First-principles data

* Na2ReI6 in R-3, rhombohedral, 2D sheet, 2L: DFT-LDA electron affinity (EA) 5.5 eV